amorphous Si3N4 with 4.3 NH2 and 4.3 NH per nm², inhibitor layer of butylamine (bound by BuNH2 → C4H11N*), 1.16 nm² cell by ωB97M-V//r2SCAN+rVV10 (remark: r2SCAN+rVV10 missed its lab check on layers' densities and losses; another form might fill its gaps; one patch of a glass that a learned potential made; sensitive to the site; the slab has a lower form) -> saturation coverage (until sites run out or further molecules gain over 0.5 eV less than the first) 1.7 molecules per nm²
W(110), with half a layer of O in threefold hollows (2×1), inhibitor layer of (dimethylamino)trimethylsilane (bound by SiMe3(NMe2) → SiC3H9* + C2H6N*), 1.70 nm² cell by optB88-vdW//r2SCAN+rVV10 (remark: r2SCAN+rVV10 missed its lab check on layers' densities and losses; sensitive to the site) -> saturation coverage (until sites run out or further molecules gain over 0.8 eV less than the first) 1.2 molecules per nm²
clean ruthenium (0001) surface, inhibitor layer of trichloro(propyl)silane (bound by Si(nPr)Cl3 → SiC3H7Cl* + 2 Cl*), cell footprint 1.57 nm² by r2SCAN+rVV10 (remark: this method missed its lab check on layers' densities and losses; the first product reacted further) -> saturation coverage (until sites run out or further molecules gain over 1.0 eV less than the first) 1.3 molecules per nm²
amorphous SiO2 with 4.1 OH per nm², inhibitor layer of octylphosphonic acid (bound by OctPO3H2 + OH* → PC8H18O3* + H2O), 1.45 nm² cell by rev-vdW-DF2//r2SCAN+rVV10 (remark: r2SCAN+rVV10 missed its lab check on layers' densities and losses; one patch of a glass that a learned potential made; the slab has a lower form) -> saturation coverage (until sites run out or further molecules gain over 0.6 eV less than the first) 2.8 molecules per nm²
bare Cu(111), inhibitor layer of CF3COOH (bound by CF3COOH → C2O2F3* + ½ H2), 1.48 nm² cell by RPBE//r2SCAN+rVV10 (remark: r2SCAN+rVV10 missed its lab check on layers' densities and losses) -> saturation coverage (until sites run out or further molecules gain over 0.5 eV less than the first) 4.0 molecules per nm²
pristine (100) surface of TiN, inhibitor layer of bis(dimethylamino)dimethylsilane (bound by SiMe2(NMe2)2 → SiC4H12N* + C2H6N*), cell footprint 1.78 nm² by rev-vdW-DF2//r2SCAN+rVV10 (remark: r2SCAN+rVV10 missed its lab check on layers' densities and losses) -> saturation coverage (until sites run out or further molecules gain over 0.5 eV less than the first) 1.1 molecules per nm²
clean molybdenum (110) surface, inhibitor layer of HCOOH (bound by HCOOH → CHO2* + ½ H2), cell footprint 1.54 nm² by r2SCAN+rVV10 (remark: this method missed its lab check on layers' densities and losses; the full layer is bonded otherwise than a lone molecule) -> saturation coverage (until sites run out or further molecules gain over 1.7 eV less than the first) 7.2 molecules per nm²
HfO2 (amorphous, bare surface), inhibitor layer of aniline (bound by aniline → C6H6N* + H*), cell footprint 1.19 nm² by ωB97M-V//r2SCAN+rVV10 (remark: r2SCAN+rVV10 missed its lab check on layers' densities and losses; one patch of a glass that a learned potential made) -> saturation coverage (until sites run out or further molecules gain over 0.5 eV less than the first) 1.7 molecules per nm²